Computed values

We ran LDA on gamma-titanium monoaluminide (+2.4% shear strain between [001] and [110]) and found that its lowest optical phonon at the zone centre (negative if imaginary) is 268.3 cm⁻¹.